{"formula": "unsupported (001) nanosheet comprising 3 cationic layers of m-Hf0.5Zr0.5O2 (P21/c)", "case": "Hf and Zr alternating from plane to plane, clean and uncapped", "xc": "r2SCAN+rVV10", "remark": "not checked against measurements; it may have no barrier to the lower form; only metastable", "specific surface energy (mean of both faces) [J/m²]": 2.10, "energy with respect to the bulk monoclinic (P21/c) phase [meV per cation]": 1164.7, "E_rel with respect to the lowest minimum located for this film [meV per cation]": 156, "absolute vacuum-level difference between the two surfaces [eV]": 0.29}
{"formula": "freestanding (010)-oriented HfO2 thin film 4 cation layers thick, cut from the ferroelectric orthorhombic Pca2_1 phase", "case": "bulk P along [001], 2 surface oxygen per face per 26 Å² cell replaced, each by 2 fluorine atoms", "xc": "LDA on r2SCAN+rVV10 geometries", "remark": "not checked against measurements; it may have no barrier to the lower form; only metastable", "specific surface energy (mean of both faces, relative to the crystal and free HF and H2O at 0 K) [J/m²]": -0.93, "excess energy over the bulk monoclinic (P21/c) polymorph and free HF and H2O molecules at 0 K [meV per cation]": -332.4, "total-energy change per oxygen atom of the bare film replaced by 2 F, with uptake of HF and release of H2O (exothermic if negative) [eV]": -2.501, "absolute vacuum-level difference between the two surfaces [eV]": 2.11}